With DFT (r2SCAN), we obtain for AuPd9Sb2 (space group P4/mmm, tetragonal) a real permittivity ε′ at 633 nm of -8.2 and a dielectric loss factor ε″ at 633 nm wavelength of 26.
Calculations on LaPd10Sr (space group Pmmm, orthorhombic) with DFT (r2SCAN) yield a real permittivity ε′ at 633 nm of -4.9 and a dielectric loss factor ε″ at 633 nm wavelength of 21.
Calculations on MgAu2ZnAl (space group P3m1) with DFT (r2SCAN) yield a real permittivity ε′ at 633 nm of 8.7 and a dielectric loss factor ε″ at 633 nm wavelength of 23.
Calculations on NTi2 (space group R-3m, rhombohedral) with DFT (r2SCAN) yield a real permittivity ε′ at 633 nm of 1.2 and a dielectric loss factor ε″ at 633 nm wavelength of 18.